Measurements on MnCu2GeS4 (orthorhombic, Pmn21) find a density of 4.0999 g/cm³ (X-ray density). With hybrid DFT (HSE06), we obtain for MnCu2GeS4 (space group I-42m, No. 121) a density of 4.097 g/cm³, a mean distance to the nearest neighbour of 2.281 Å, a lattice constant a of 5.431 Å, a lattice constant c of 10.52 Å and a mean distance from the Mn site to its 4 nearest neighbours of 2.448 Å.
Calculations on AlIrO4 (space group I41md, No. 109) with MACE-MPA-0 (machine-learned potential) yield an elastic constant C44 of 91.01 GPa, a Poisson's ratio (Hill average) of 0.309, a longitudinal speed of sound in a polycrystal of 6.142 km/s, a transverse speed of sound in a polycrystal of 3.228 km/s and an elastic Debye temperature of 497.3 K.
Calculations on Hf5Pt3 (space group P4/mmm) with PET-OMat-S (machine-learned potential) (remark: without LO-TO splitting) yield a highest zone-center phonon of 159 cm-1.
With hybrid DFT (HSE06), we obtain for GaZnTi (space group P63/mmc, No. 194) (remark: doubtful: it includes the strain energy of another functional's geometry) a formation energy of -0.35 eV/atom.
With DFT (PBEsol), we obtain for ZnHg3S2Se2 (space group Cmm2, No. 35) (uniaxial [100] strain of -3%, laterally clamped) an energy relative to the unstrained cell of 6.793 meV/atom and a uniaxial stress, positive in tension of -2.600 GPa.
Calculations on Cd3Mg3Se2Te4 (space group P3m1, No. 156) with DFT (PBEsol) yield an electron effective mass of 0.12 m_e.
Calculations on C2N4O4S3 (space group C2/c, No. 15) (under 4.5 GPa) with optB88-vdW yield an electron effective mass of 2.56 m_e.
With DFT (r2SCAN), we obtain for AlGaIn2Sb4 (space group Amm2, No. 38) ((001) in-plane biaxial strain of +1%, no out-of-plane cell relaxation) a mean distance to the nearest neighbour of 2.738 Å, a shortest distance from Sb to its first shell of neighbours of 2.704 Å and a longest distance from Sb to its first shell of neighbours of 2.834 Å.